DFT results

formula  space group  case  theory  result
RhNiSi$_2$  P4mm  -  DFT-r2SCAN  cell length a 3.180 Å; lattice parameter c 4.904 Å
VMoMn$_4$  F$\bar{4}$3m  Co at the Mn position (Co$_\text{Mn}$), 1 in 16  DFT-r2SCAN  cell length a 6.571 Å; avg. dopant–NN distance (6 neighbors) 2.347 Å; change in average atomic volume -0.254 %
LiNbO3-type ZnSnO$_3$  R3c  C at the O position (CO), 1 in 24  DFT-HSE06  cell length a 5.280 Å; lattice parameter c 14.12 Å; avg. dopant–NN distance (4 neighbors) 2.203 Å; change in average atomic volume 1.190 %
Zn$_2$SnSe$_4$  I$\bar{4}$2m  -  DFT-HSE06  cell length a 5.729 Å; lattice parameter c 11.20 Å